Relaxed structures from a DFT study of interstitial W in GaAlSb2 (P-4m2)

They can include metastable forms and reference structures, such as a clean host or a free molecule. Learned potentials proposed many of the starting structures, and made any amorphous part.

A periodic cell (Al24Ga24Sb48W, charge +2, atomic moments summing to 1.5 μB), relaxed in r2SCAN+rVV10:
97
Lattice="8.6766 0 -12.2576 4.3383 13.0149 -6.1288 8.6766 4.3383 12.2576" pbc="T T T"
Sb 10.838 8.683 -13.78
Sb 10.805 13.021 -13.769
Sb 15.187 13.037 -13.797
Ga 8.707 4.368 -12.284
Ga 13.009 8.677 -12.266
Ga 12.968 13.012 -12.273
Sb 8.722 2.184 -10.726
Sb 8.679 6.508 -10.733
Sb 13.02 6.507 -10.736
Sb 8.662 10.846 -10.734
Sb 13.022 10.847 -10.742
Sb 17.347 15.197 -10.73
Al 6.507 2.146 -9.191
Al 10.847 6.538 -9.203
Al 10.838 10.833 -9.213
Al 15.181 10.855 -9.187
Al 10.851 2.252 -9.114
Sb 6.509 4.33 -7.669
Sb 6.497 8.656 -7.681
Sb 15.182 8.682 -7.654
Sb 6.525 13.038 -7.669
Sb 10.912 13.024 -7.688
Sb 15.18 13.022 -7.65
Sb 10.851 4.408 -7.604
Sb 10.842 8.694 -7.633
Ga 8.638 8.663 -6.152
Ga 8.754 13.01 -6.213
Ga 8.65 4.347 -6.119
Ga 13.044 4.351 -6.11
Ga 13.023 8.676 -6.125
Ga 13.04 13.022 -6.095
Ga 17.343 13.013 -6.125
Ga 21.64 17.287 -6.134
Sb 4.331 2.177 -4.615
Sb 8.688 2.167 -4.616
Sb 4.336 6.502 -4.618
Sb 8.671 6.518 -4.595
Sb 13.023 6.515 -4.592
Sb 4.291 10.771 -4.589
Sb 13.002 10.841 -4.602
Sb 17.331 10.846 -4.615
Sb 8.652 10.87 -4.614
W 6.484 13.041 -4.633
Sb 12.991 15.203 -4.607
Sb 17.331 15.178 -4.606
Al 6.503 2.199 -3.087
Al 10.844 2.176 -3.056
Al 6.494 6.52 -3.066
Al 10.848 6.52 -3.065
Al 15.205 6.531 -3.067
Al 6.445 10.829 -3.063
Al 15.177 10.847 -3.057
Al 19.507 10.882 -3.098
Al 10.831 15.17 -3.054
Al 15.162 15.189 -3.063
Al 10.844 10.88 -3.048
Al 19.468 15.203 -3.032
Sb 2.167 4.376 -1.558
Sb 6.514 4.347 -1.519
Sb 15.166 4.347 -1.531
Sb 10.856 4.351 -1.528
Sb 6.522 8.684 -1.509
Sb 10.837 8.693 -1.536
Sb 15.191 8.678 -1.511
Sb 10.872 13.027 -1.507
Sb 15.179 13.02 -1.53
Ga 13.005 4.341 0.027
Ga 4.313 4.359 -0.035
Ga 8.689 4.353 -0.003
Ga 8.692 8.684 0.012
Ga 13.011 8.691 -0.013
Ga 8.719 13.031 0.001
Ga 13.039 13.019 0.017
Ga 17.339 13.013 -0.007
Sb 4.294 2.159 1.507
Sb 8.687 6.514 1.524
Sb 13.025 6.525 1.512
Sb 13 10.847 1.518
Sb 8.662 10.86 1.514
Sb 13.013 15.199 1.519
Al 15.174 10.823 3.039
Al 6.516 6.518 3.058
Al 10.857 6.515 3.06
Al 10.834 10.855 3.055
Al 10.853 15.175 3.06
Al 15.172 15.162 3.065
Sb 6.498 4.343 4.586
Sb 10.834 4.345 4.593
Sb 10.836 8.684 4.589
Sb 10.826 13.017 4.602
Ga 8.671 4.338 6.11
Ga 12.974 4.34 6.14
Ga 8.678 8.681 6.12
Ga 13.003 8.676 6.103
Ga 13.016 12.969 6.075
Sb 8.677 6.504 7.635
Al 10.842 6.558 9.176

A periodic cell (Al24Ga24Sb48W), relaxed in r2SCAN+rVV10:
97
Lattice="8.6766 0 -12.2576 4.3383 13.0149 -6.1288 8.6766 4.3383 12.2576" pbc="T T T"
Sb 10.845 8.69 -13.794
Sb 10.82 13.021 -13.781
Sb 15.186 13.025 -13.805
Ga 13.008 8.687 -12.258
Ga 12.997 13.022 -12.288
Sb 8.685 2.216 -10.725
Sb 8.679 6.511 -10.749
Sb 13.006 6.513 -10.744
Sb 8.67 10.839 -10.743
Sb 12.999 10.865 -10.741
Sb 17.353 15.19 -10.736
Al 10.848 2.172 -9.214
Al 10.842 6.492 -9.197
Al 10.829 10.845 -9.192
Al 15.172 10.858 -9.206
Sb 6.507 4.335 -7.665
Sb 10.842 4.322 -7.653
Sb 6.503 8.661 -7.682
Sb 10.844 8.667 -7.663
Sb 15.166 8.682 -7.671
Sb 6.487 13.019 -7.728
Sb 15.168 13.022 -7.657
Sb 10.815 13.02 -7.639
Ga 8.658 8.661 -6.162
Ga 8.672 4.333 -6.131
Ga 13.015 4.339 -6.138
Ga 13.009 8.673 -6.13
Ga 8.652 13.016 -6.146
Ga 13.002 13.018 -6.122
Ga 17.342 13.02 -6.138
W 6.504 13.022 -4.665
Sb 4.329 2.184 -4.618
Sb 8.666 2.161 -4.609
Sb 4.34 6.514 -4.623
Sb 8.67 6.508 -4.617
Sb 13.019 6.502 -4.606
Sb 4.342 10.814 -4.595
Sb 8.651 10.804 -4.601
Sb 12.999 10.845 -4.61
Sb 17.337 10.849 -4.625
Sb 13.004 15.192 -4.61
Sb 17.346 15.184 -4.608
Al 6.489 2.178 -3.068
Al 10.839 2.173 -3.073
Al 6.503 6.529 -3.072
Al 10.841 6.518 -3.077
Al 15.193 6.516 -3.066
Al 15.172 10.85 -3.077
Al 6.501 10.857 -3.078
Al 10.826 10.864 -3.071
Al 19.514 10.876 -3.097
Al 10.832 15.175 -3.071
Al 15.174 15.189 -3.072
Al 19.517 15.207 -3.064
Sb 2.167 4.369 -1.558
Sb 10.845 4.347 -1.536
Sb 15.192 4.344 -1.51
Sb 6.507 4.353 -1.538
Sb 6.497 8.698 -1.528
Sb 10.838 8.687 -1.538
Sb 15.183 8.686 -1.532
Sb 10.856 13.019 -1.532
Sb 15.178 13.018 -1.538
Ga 8.675 4.344 -0.01
Ga 13.008 4.341 0.006
Ga 17.351 4.343 -0.005
Ga 4.322 4.362 -0.037
Ga 8.67 8.684 -0.012
Ga 13.009 8.676 -0.015
Ga 17.369 8.695 -0.032
Ga 8.694 13.025 -0.018
Ga 13.021 13.015 -0.007
Ga 17.35 13.016 -0.019
Sb 4.323 2.216 1.52
Sb 8.673 6.514 1.511
Sb 13.012 6.515 1.519
Sb 13.002 10.843 1.509
Sb 8.665 10.856 1.509
Sb 13.008 15.185 1.51
Al 6.502 6.508 3.049
Al 15.178 10.829 3.037
Al 15.176 15.163 3.05
Al 10.839 6.515 3.055
Al 15.183 6.496 3.061
Al 10.833 10.853 3.051
Al 10.851 15.184 3.065
Sb 6.503 4.338 4.59
Sb 10.838 4.345 4.593
Sb 10.836 8.685 4.591
Sb 10.839 13.015 4.6
Ga 8.671 4.341 6.115
Ga 12.992 4.341 6.134
Ga 8.662 8.682 6.105
Ga 13.011 8.685 6.108
Ga 13.027 13.012 6.1
Sb 8.67 6.517 7.632
Al 10.836 6.538 9.177

A periodic cell (Al24Ga24Sb48W, charge +1, atomic moments summing to 0.8 μB), relaxed in r2SCAN+rVV10:
97
Lattice="8.6766 0 -12.2576 4.3383 13.0149 -6.1288 8.6766 4.3383 12.2576" pbc="T T T"
Sb 10.841 8.69 -13.785
Sb 10.804 13.017 -13.779
Sb 15.175 13.011 -13.768
Ga 13.019 8.678 -12.275
Ga 12.962 13.013 -12.27
Sb 8.654 2.24 -10.732
Sb 8.676 6.516 -10.74
Sb 13.013 6.513 -10.738
Sb 8.657 10.849 -10.728
Sb 13.011 10.844 -10.744
Sb 17.35 15.194 -10.733
Al 10.813 2.15 -9.202
Al 10.842 6.503 -9.195
Al 6.495 10.833 -9.176
Al 10.834 10.814 -9.206
Al 15.174 10.852 -9.192
Sb 6.496 4.329 -7.66
Sb 10.857 4.323 -7.664
Sb 6.496 8.649 -7.685
Sb 15.177 8.68 -7.652
Sb 10.9 13.012 -7.694
Sb 15.174 13.022 -7.655
Sb 10.832 8.668 -7.635
Sb 6.526 13.021 -7.636
Ga 8.675 4.338 -6.152
Ga 8.768 13.05 -6.193
Ga 13.02 4.34 -6.133
Ga 8.633 8.67 -6.145
Ga 13.013 8.673 -6.123
Ga 13.027 13.022 -6.105
Ga 17.339 13.015 -6.133
W 6.488 13.014 -4.667
Sb 4.321 2.172 -4.607
Sb 8.677 2.172 -4.622
Sb 4.33 6.502 -4.619
Sb 8.674 6.506 -4.616
Sb 13.019 6.503 -4.601
Sb 4.315 10.776 -4.605
Sb 12.986 10.845 -4.606
Sb 17.329 10.848 -4.618
Sb 8.632 10.881 -4.633
Sb 12.998 15.2 -4.606
Sb 17.341 15.181 -4.608
Al 2.164 2.193 -3.051
Al 6.5 2.191 -3.086
Al 10.838 2.173 -3.068
Al 6.501 6.507 -3.08
Al 10.843 6.517 -3.074
Al 15.197 6.521 -3.068
Al 6.449 10.854 -3.055
Al 10.813 10.886 -3.065
Al 15.164 10.855 -3.07
Al 19.505 10.88 -3.094
Al 10.834 15.174 -3.056
Al 15.172 15.188 -3.065
Al 19.499 15.203 -3.055
Sb 2.164 4.374 -1.557
Sb 6.507 4.342 -1.525
Sb 10.853 4.346 -1.534
Sb 15.182 4.339 -1.526
Sb 6.521 8.678 -1.538
Sb 10.83 8.696 -1.549
Sb 15.178 8.686 -1.532
Sb 10.864 13.027 -1.511
Sb 15.178 13.02 -1.528
Ga 8.685 4.35 -0.008
Ga 13.008 4.339 0.014
Ga 17.282 4.341 0.049
Ga 4.312 4.366 -0.033
Ga 8.681 8.683 -0.005
Ga 13.001 8.689 -0.025
Ga 17.364 8.724 -0.044
Ga 8.705 13.027 -0.003
Ga 13.031 13.02 0.015
Ga 17.345 13.022 -0.006
Sb 4.321 2.177 1.499
Sb 8.675 6.515 1.515
Sb 13.003 6.522 1.507
Sb 12.999 10.842 1.513
Sb 8.658 10.854 1.511
Sb 13.016 15.197 1.523
Al 10.829 10.848 3.05
Al 15.173 10.818 3.037
Al 6.508 6.515 3.056
Al 10.84 6.511 3.057
Al 15.156 6.492 3.069
Al 10.852 15.172 3.061
Sb 6.501 4.343 4.592
Sb 10.835 4.343 4.596
Sb 10.831 8.68 4.59
Sb 10.827 13.009 4.599
Ga 8.67 4.341 6.117
Ga 12.979 4.339 6.141
Ga 8.674 8.675 6.125
Ga 12.994 8.673 6.113
Ga 13.017 12.973 6.077
Sb 8.682 6.503 7.649

A periodic cell (Al24Ga24Sb48W, charge +3, atomic moments summing to 2.3 μB), relaxed in r2SCAN+rVV10:
97
Lattice="8.6766 0 -12.2576 4.3383 13.0149 -6.1288 8.6766 4.3383 12.2576" pbc="T T T"
Sb 10.846 8.687 -13.789
Sb 10.801 13.022 -13.761
Sb 15.186 13.017 -13.811
Ga 12.96 13.017 -12.267
Ga 12.986 8.674 -12.243
Sb 8.697 2.174 -10.737
Sb 8.681 6.508 -10.735
Sb 13.022 6.499 -10.723
Sb 8.669 10.847 -10.738
Sb 13.031 10.851 -10.736
Sb 17.337 15.182 -10.736
Al 6.49 2.15 -9.171
Al 10.843 6.529 -9.199
Al 10.839 10.826 -9.214
Al 15.189 10.848 -9.179
Al 15.184 15.18 -9.177
Al 10.849 2.26 -9.133
Sb 6.506 4.333 -7.659
Sb 6.505 8.648 -7.681
Sb 6.498 13.02 -7.662
Sb 10.91 13.013 -7.681
Sb 10.846 4.398 -7.596
Sb 10.853 8.688 -7.633
Sb 15.189 8.676 -7.648
Sb 15.182 13.014 -7.645
Ga 8.648 8.648 -6.163
Ga 8.755 13.017 -6.197
Ga 8.643 4.339 -6.112
Ga 13.048 4.34 -6.108
Ga 13.03 8.671 -6.125
Ga 13.044 13.014 -6.086
Ga 17.346 13.01 -6.119
Sb 4.327 2.179 -4.609
Sb 8.688 2.164 -4.605
Sb 4.335 6.512 -4.61
Sb 8.681 6.513 -4.592
Sb 13.016 6.509 -4.599
Sb 8.658 10.849 -4.601
Sb 13.005 10.831 -4.599
Sb 17.33 10.843 -4.613
Sb 4.351 10.851 -4.605
W 6.512 13.019 -4.613
Sb 13.012 15.196 -4.604
Sb 17.354 15.177 -4.606
Al 6.495 2.188 -3.083
Al 6.498 6.493 -3.075
Al 10.854 6.508 -3.059
Al 15.196 6.532 -3.076
Al 15.18 10.844 -3.054
Al 19.504 10.881 -3.098
Al 15.184 15.187 -3.057
Al 6.502 10.761 -3.003
Al 10.863 10.871 -3.029
Al 10.868 15.165 -3.034
Al 19.497 15.214 -3.035
Sb 15.112 4.334 -1.564
Sb 2.165 4.375 -1.557
Sb 6.519 4.333 -1.513
Sb 10.848 4.341 -1.525
Sb 6.512 8.622 -1.468
Sb 10.84 8.679 -1.53
Sb 15.183 8.673 -1.513
Sb 10.889 13.021 -1.498
Sb 15.185 13.017 -1.53
Ga 17.257 4.342 -0.064
Ga 8.689 4.347 0.006
Ga 12.988 4.34 0.035
Ga 4.311 4.373 -0.045
Ga 8.709 8.685 0.028
Ga 13.012 8.69 -0.006
Ga 17.377 8.715 -0.037
Ga 8.73 13.019 -0.005
Ga 13.058 13.021 0.029
Ga 17.345 13.015 -0.014
Sb 4.325 2.174 1.522
Sb 8.688 6.508 1.528
Sb 13.025 6.524 1.513
Sb 13.002 10.845 1.52
Sb 8.669 10.863 1.524
Sb 13.017 15.203 1.523
Al 15.174 10.817 3.037
Al 10.849 15.15 3.048
Al 6.522 6.516 3.065
Al 10.859 6.515 3.064
Al 10.846 10.86 3.068
Al 15.181 15.143 3.057
Sb 6.502 4.342 4.593
Sb 10.834 4.345 4.592
Sb 10.833 8.684 4.591
Sb 10.839 13.021 4.623
Ga 8.678 4.339 6.113
Ga 12.966 4.344 6.142
Ga 8.682 8.678 6.127
Ga 12.994 8.684 6.107
Ga 13.038 12.99 6.093
Sb 8.673 6.5 7.64
Al 10.835 6.557 9.179

A periodic cell (Al24Ga24Sb48W, charge +1, atomic moments summing to 0.8 μB), relaxed in r2SCAN+rVV10:
97
Lattice="8.6766 0 -12.2576 4.3383 13.0149 -6.1288 8.6766 4.3383 12.2576" pbc="T T T"
Al 10.848 10.872 -15.321
Sb 10.842 8.695 -13.788
Sb 10.834 13.037 -13.779
Sb 15.17 13.014 -13.775
Ga 8.679 8.682 -12.259
Ga 13.017 8.688 -12.263
Ga 13.003 13.026 -12.253
Ga 8.674 4.319 -12.237
Sb 8.692 2.18 -10.708
Sb 8.67 6.513 -10.74
Sb 12.998 6.522 -10.74
Sb 8.668 10.852 -10.733
Sb 13.005 10.857 -10.735
Sb 17.345 15.156 -10.744
Al 6.518 2.181 -9.204
Al 10.859 2.172 -9.17
Al 6.528 6.511 -9.172
Al 10.84 6.506 -9.194
Al 10.84 10.845 -9.194
Al 15.172 10.84 -9.199
Al 15.191 15.17 -9.211
Sb 10.831 13.014 -7.652
Sb 15.179 13.017 -7.658
Sb 6.503 4.341 -7.642
Sb 10.841 4.35 -7.637
Sb 6.501 8.688 -7.644
Sb 10.836 8.677 -7.65
Sb 15.169 8.681 -7.643
Sb 6.505 13.016 -7.64
Ga 4.333 4.337 -6.122
Ga 8.677 4.343 -6.111
Ga 13.008 4.302 -6.116
Ga 4.334 8.676 -6.124
Ga 8.673 8.691 -6.127
Ga 13.003 8.725 -6.129
Ga 4.37 13.029 -6.083
Ga 8.677 13.014 -6.112
Ga 13.005 13.039 -6.149
Ga 17.338 13.028 -6.134
Sb 4.323 2.176 -4.598
Sb 8.667 2.179 -4.592
Sb 4.329 6.511 -4.602
Sb 8.663 6.536 -4.596
Sb 12.996 6.521 -4.622
Sb 4.34 10.846 -4.596
Sb 8.684 10.848 -4.588
Sb 13.01 10.882 -4.616
Sb 17.344 10.864 -4.597
Sb 12.998 15.187 -4.592
Sb 17.342 15.221 -4.613
Al 6.493 2.165 -3.061
Al 6.496 6.507 -3.054
Al 10.84 6.452 -3.089
Al 15.154 6.466 -3.075
Al 6.512 10.847 -3.059
Al 10.869 10.821 -3.069
Al 15.158 10.83 -3.076
Al 19.514 10.856 -3.062
Al 10.828 15.172 -3.054
Al 15.167 15.202 -3.062
Sb 2.15 4.348 -1.525
Sb 6.481 4.336 -1.519
Sb 10.748 4.33 -1.54
Sb 15.244 4.328 -1.533
W 12.996 6.486 -1.481
Sb 10.887 8.637 -1.499
Sb 6.517 8.681 -1.521
Sb 15.149 8.652 -1.504
Sb 10.84 12.992 -1.523
Sb 15.195 13.012 -1.539
Ga 4.315 4.341 0.009
Ga 12.991 4.309 -0.046
Ga 8.613 4.351 0.048
Ga 8.679 8.642 0.015
Ga 8.666 12.985 -0.012
Ga 13.019 13.07 -0.027
Ga 13.027 8.798 0.091
Sb 4.33 2.176 1.53
Sb 13.004 6.569 1.516
Sb 8.671 10.831 1.519
Sb 13.011 15.218 1.524
Sb 8.643 6.51 1.557
Sb 13.011 10.95 1.568
Al 10.825 15.17 3.042
Al 6.466 6.506 3.083
Al 10.823 6.502 3.052
Al 10.817 10.845 3.081
Al 15.177 15.188 3.067
Sb 6.492 4.335 4.616
Sb 10.834 4.35 4.618
Sb 10.85 8.668 4.601
Sb 10.838 13.024 4.613
Ga 13.008 4.344 6.133
Ga 8.659 4.375 6.137
Ga 8.673 8.698 6.12
Sb 8.652 6.552 7.666
Al 10.831 6.508 9.203

A periodic cell (Al12Ga12Sb24W, charge +3, net moment 3 μB), relaxed in HSE06:
49
Lattice="-4.3383 -8.6766 -6.1288 4.3383 -8.6766 6.1288 -8.6766 4.3383 6.1288" pbc="T T T"
Al -6.505 -6.583 -3.068
Al -2.169 -10.965 -2.981
Sb -2.171 -8.679 -1.576
Sb -6.432 -4.365 -1.605
Sb -2.158 -13.11 -1.475
Sb -6.549 -8.691 -1.507
Sb -2.159 -4.275 -1.486
Ga -8.588 -4.392 -0.122
Ga -4.39 -8.705 -0.016
Ga -4.342 -4.369 0.029
Sb 0.062 -15.215 1.532
Sb -4.325 -10.867 1.501
Sb -0.004 -10.864 1.509
Sb -8.716 -6.527 1.517
Sb -4.338 -6.545 1.5
Sb -0.022 -6.54 1.508
W -10.827 -4.358 1.531
Sb -8.679 -2.221 1.479
Sb -4.331 -2.192 1.513
Sb 0.018 -2.153 1.532
Al -6.489 -10.825 3.042
Al -2.173 -10.834 3.039
Al -6.495 -6.492 3.053
Al -2.182 -6.538 3.057
Al -6.488 -2.248 3.07
Al -2.194 -2.161 3.099
Al -10.795 -2.078 3.13
Sb -6.531 -13.035 4.574
Sb -6.503 -8.676 4.553
Sb -2.168 -8.698 4.592
Sb 2.091 -8.689 4.56
Sb -6.459 -4.374 4.607
Sb -2.145 -4.362 4.564
Sb -6.527 -0.054 4.56
Ga 4.242 -8.689 6.041
Ga -8.613 -8.674 6.103
Ga -4.355 -8.67 6.077
Ga -8.619 -4.363 6.097
Ga -4.282 -4.368 6.118
Ga -0.024 -4.353 6.13
Ga -4.404 -0.064 6.106
Ga -8.635 -0.037 6.12
Ga -0.037 -8.693 6.151
Sb -4.302 -6.535 7.647
Sb 0.023 -6.516 7.641
Sb -4.326 -2.207 7.651
Al -6.484 -6.515 9.143
Al -6.506 -2.186 9.145
Al -2.139 -6.574 9.184

A periodic cell (Al12Ga12Sb24W, charge +2, net moment 2 μB), relaxed in HSE06:
49
Lattice="-4.3383 -8.6766 -6.1288 4.3383 -8.6766 6.1288 -8.6766 4.3383 6.1288" pbc="T T T"
Al -6.493 -6.583 -3.081
Al -2.224 -10.9 -3.026
Al -2.128 -6.428 -2.996
Sb -2.152 -8.651 -1.571
Sb -6.432 -4.372 -1.6
Sb -2.138 -13.048 -1.497
Sb -6.545 -8.691 -1.511
Sb -2.16 -4.282 -1.489
Ga -8.605 -4.389 -0.135
Ga -4.364 -8.716 -0.036
Ga -4.337 -4.375 0.028
Ga -0.037 -0.096 -0.028
Sb 0.077 -15.21 1.536
Sb -4.32 -10.87 1.497
Sb 0.013 -10.867 1.515
Sb -4.34 -6.557 1.497
Sb -8.729 -6.508 1.507
Sb -0.002 -6.548 1.524
W -10.866 -4.345 1.495
Sb -8.71 -2.233 1.476
Sb -4.356 -2.199 1.521
Sb -0.034 -2.239 1.564
Al -6.485 -10.812 3.033
Al -2.164 -10.842 3.039
Al -6.51 -6.484 3.039
Al -2.18 -6.538 3.054
Al -6.528 -2.23 3.06
Al -2.225 -2.175 3.111
Sb -6.506 -13.013 4.548
Sb -6.501 -8.664 4.55
Sb -2.155 -8.7 4.59
Sb 2.151 -8.673 4.593
Sb -6.467 -4.363 4.599
Sb -2.157 -4.372 4.58
Sb -6.526 -0.04 4.557
Ga -8.613 -8.683 6.108
Ga -4.348 -8.697 6.078
Ga -0.012 -8.702 6.144
Ga -8.62 -4.364 6.11
Ga -4.299 -4.379 6.13
Ga -0.003 -4.358 6.117
Ga -8.641 -0.055 6.117
Ga -4.401 -0.045 6.11
Sb -4.312 -6.552 7.645
Sb 0.024 -6.521 7.637
Sb -4.328 -2.2 7.646
Al -2.146 -6.552 9.181
Al -6.478 -6.5 9.17
Al -6.491 -2.164 9.175

A periodic cell (Al12Ga12Sb24W, charge +1, net moment 1 μB), relaxed in HSE06:
49
Lattice="-4.3383 -8.6766 -6.1288 4.3383 -8.6766 6.1288 -8.6766 4.3383 6.1288" pbc="T T T"
Al -2.204 -10.891 -3.05
Al -6.498 -6.576 -3.082
Sb -2.154 -8.673 -1.575
Sb -6.486 -4.38 -1.57
Sb -2.137 -13.041 -1.507
Sb -6.539 -8.699 -1.519
Sb -2.172 -4.351 -1.523
Ga -4.353 -8.719 -0.04
Ga -4.342 -4.374 0.008
Ga -8.634 -4.335 -0.042
Ga -0.053 -0.066 0.003
Sb 0.052 -15.195 1.525
Sb -4.325 -10.87 1.506
Sb 0.01 -10.855 1.521
Sb -4.338 -6.553 1.495
Sb -8.726 -6.53 1.513
Sb 0.011 -6.537 1.514
W -10.85 -4.355 1.46
Sb -4.34 -2.202 1.517
Sb -8.667 -2.149 1.482
Sb -0.015 -2.228 1.55
Al -6.515 -6.491 3.03
Al -2.167 -6.534 3.042
Al -2.168 -10.855 3.053
Al -6.482 -10.848 3.06
Al -10.787 -2.151 3.054
Al -6.508 -2.221 3.057
Al -2.196 -2.18 3.093
Sb -6.506 -8.67 4.549
Sb -6.532 -13.04 4.576
Sb -2.151 -8.692 4.582
Sb 2.156 -8.693 4.591
Sb -6.472 -4.363 4.593
Sb -2.157 -4.371 4.582
Sb -6.52 -0.046 4.569
Ga -8.618 -8.675 6.12
Ga -4.345 -8.661 6.067
Ga -0.007 -8.701 6.141
Ga -8.633 -4.357 6.106
Ga -4.304 -4.366 6.134
Ga 0.007 -4.359 6.117
Ga -8.662 -0.037 6.108
Ga -4.39 -0.04 6.118
Sb -4.32 -6.536 7.649
Sb 0.009 -6.525 7.642
Sb -4.321 -2.196 7.655
Al -2.155 -6.557 9.193
Al -6.487 -6.532 9.185
Al -6.489 -2.172 9.186

A periodic cell (Al12Ga12Sb24W), relaxed in HSE06:
49
Lattice="-4.3383 -8.6766 -6.1288 4.3383 -8.6766 6.1288 -8.6766 4.3383 6.1288" pbc="T T T"
Ga -4.337 -8.671 -6.112
Al -2.18 -10.838 -3.053
Al -6.496 -6.529 -3.047
Sb -2.144 -8.655 -1.55
Sb -2.176 -12.999 -1.521
Sb -6.531 -8.68 -1.519
Sb -2.169 -4.351 -1.522
Sb -6.519 -4.348 -1.513
Ga -4.329 -13.02 0.026
Ga -4.341 -8.678 -0.026
Ga -4.332 -4.354 0.025
Ga -8.7 -4.345 -0.024
Sb 0.011 -10.856 1.548
Sb -4.335 -10.832 1.522
Sb -8.721 -6.547 1.54
Sb -4.341 -6.527 1.532
Sb 0.008 -6.508 1.527
W -10.844 -4.337 1.466
Sb -4.337 -2.177 1.531
Sb -0.003 -2.191 1.55
Sb -8.684 -2.139 1.514
Sb 0.021 -15.136 1.551
Al -6.528 -6.481 3.047
Al -6.501 -10.824 3.062
Al -2.177 -10.844 3.073
Al -2.163 -6.51 3.064
Al -10.824 -2.161 3.056
Al -6.518 -2.206 3.061
Al -2.173 -2.159 3.089
Sb -6.553 -13.027 4.52
Sb -6.516 -8.654 4.563
Sb -2.159 -8.676 4.598
Sb 2.184 -8.674 4.614
Sb -6.49 -4.348 4.607
Sb -2.151 -4.341 4.598
Sb -6.518 -0.028 4.568
Ga -8.658 -8.663 6.111
Ga -4.359 -8.668 6.092
Ga 0.004 -8.685 6.138
Ga -8.645 -4.349 6.144
Ga -4.313 -4.339 6.141
Ga -8.66 -0.001 6.122
Ga -4.382 -0.014 6.114
Sb -4.328 -6.519 7.646
Sb 0.019 -6.526 7.664
Sb -4.335 -2.169 7.657
Al -6.482 -6.518 9.205
Al -2.155 -6.546 9.182
Al -6.497 -2.155 9.202

A periodic cell (Al12Ga12Sb24W, charge -1, net moment 1 μB), relaxed in HSE06:
49
Lattice="-4.3383 -8.6766 -6.1288 4.3383 -8.6766 6.1288 -8.6766 4.3383 6.1288" pbc="T T T"
Al -2.175 -10.755 -3.029
Al -6.481 -6.543 -3.046
Sb -2.167 -12.968 -1.527
Sb -6.487 -8.679 -1.49
Sb -2.15 -8.654 -1.458
Sb -6.499 -4.352 -1.517
Sb -2.152 -4.376 -1.522
Ga -8.705 -4.358 -0.069
Ga -4.326 -13.03 0.017
Ga -4.316 -4.34 0.022
Ga -4.315 -8.677 0.064
Ga 0.017 -8.662 0.078
W -10.844 -4.338 1.403
Sb -4.346 -10.869 1.544
Sb 0.028 -10.863 1.548
Sb -8.742 -6.558 1.519
Sb 0.017 -2.176 1.545
Sb -8.716 -2.143 1.495
Sb 0.038 -15.142 1.553
Sb -4.368 -6.485 1.563
Sb 0.019 -6.465 1.552
Sb -4.333 -2.183 1.552
Al -6.529 -10.846 3.033
Al -6.549 -2.212 3.048
Al -2.164 -10.85 3.072
Al -6.57 -6.471 3.057
Al -2.167 -6.497 3.069
Al 2.185 -6.474 3.095
Al -10.831 -2.235 3.083
Al -2.146 -2.144 3.093
Sb -6.53 -13.033 4.479
Sb -6.535 -8.674 4.546
Sb -6.525 -0.02 4.547
Sb -2.142 -8.674 4.596
Sb 2.197 -8.68 4.593
Sb -6.529 -4.342 4.622
Sb -2.161 -4.334 4.607
Ga -8.657 -13.002 6.106
Ga -8.663 -8.67 6.118
Ga -4.366 -8.685 6.068
Ga 0.03 -8.696 6.14
Ga -4.336 -4.351 6.128
Ga -8.65 0.022 6.127
Ga -4.375 -0.013 6.086
Sb -4.345 -6.539 7.62
Sb -4.36 -2.171 7.628
Sb 0.025 -6.529 7.657
Al -2.168 -6.541 9.146
Al -6.478 -6.541 9.219

A periodic cell (Al12Ga12Sb24W, charge +4, net moment 2 μB), relaxed in HSE06:
49
Lattice="-4.3383 -8.6766 -6.1288 4.3383 -8.6766 6.1288 -8.6766 4.3383 6.1288" pbc="T T T"
W -4.384 -8.658 -3.255
Al -6.529 -6.519 -3.062
Sb -2.187 -13.015 -1.555
Sb -2.186 -4.343 -1.564
Sb -6.437 -4.369 -1.517
Sb -6.389 -8.652 -1.377
Sb -2.197 -8.703 -1.449
Ga -4.308 -13.004 0.021
Ga -8.625 -4.331 -0.03
Ga -4.293 -4.333 0.026
Ga -4.251 -8.666 0.259
Sb 0.05 -15.112 1.456
Sb -8.61 -6.459 1.523
Sb 0.053 -2.284 1.466
Sb -8.634 -2.188 1.502
Sb -4.3 -2.139 1.506
Sb -4.29 -10.909 1.602
Sb 0.026 -10.865 1.596
Sb 0.019 -6.547 1.573
Sb -4.295 -6.435 1.601
Al -10.79 -6.516 3.029
Al -6.471 -2.189 3.046
Al -6.483 -10.854 3.081
Al -2.135 -10.848 3.12
Al -6.477 -6.514 3.098
Al -2.136 -6.484 3.118
Al -10.759 -2.211 3.079
Al -2.175 -2.111 3.068
Sb -6.437 0.017 4.527
Sb -6.457 -13.023 4.606
Sb -6.411 -8.699 4.595
Sb -2.14 -8.669 4.612
Sb 2.168 -8.679 4.588
Sb -6.454 -4.335 4.581
Sb -2.104 -4.284 4.599
Ga -8.636 -8.44 5.933
Ga -8.64 -0.262 5.939
Ga 0.011 -8.669 6.115
Ga -4.29 -4.347 6.096
Ga -4.281 -8.671 6.158
Ga -8.523 -4.38 6.185
Ga -4.458 -0.001 6.251
Sb -4.278 -6.495 7.627
Sb 0.034 -6.518 7.631
Sb -4.269 -2.212 7.643
Al -6.413 -6.503 9.168
Al -2.135 -6.475 9.159
Al -6.431 -2.169 9.166
Ga -4.317 -4.397 12.145
